With HSE06, we obtain for the point defect Ni(Al) in alpha-AlF3 [R-3c, #167] a r_min(Ni–F), charge state q = +1 of 1.76 angstrom, an off-center displacement of Ni (charge state +1) of 0.00 angstrom, a r_min(Ni–F), charge state q = 0 of 1.87 angstrom, an off-center displacement of Ni (charge state 0) of 0.00 angstrom, a r_min(Ni–F), charge state q = -1 of 1.95 angstrom and an off-center displacement of Ni (charge state -1) of 0.00 angstrom.